Computed values

Crystal & Symmetry & Theory & Remark & Energy of formation [eV per atom] & expt. \\
\hline
cesium tetrachlorocuprate & Pnma & vdW-DF-cx & - & -1.54 & - \\
IrNb & P4/mmm & revPBE+D3 & - & -0.55 & - \\
cubic calcium zirconate & Pm-3m & BLYP & - & -3.29 & CaZrO3 (Pnma): formation enthalpy = -1765.2 kJ/mol (298 K) \\
matlockite-type lead fluorobromide & - & BLYP & it relaxed far from the starting structure & -1.74 & - \\
Fe4Bi2O9 & Pbam & DFT (r2SCAN) & - & -1.55 & - \\
barium hexaferrite (BaFe12O19) & - & MS2 & - & -1.51 & - \\
Re2P & Pnma & BEEF-vdW & - & -0.28 & - \\
HgBaSe2 & Pmc21 & r2SCANh & - & -1.41 & - \\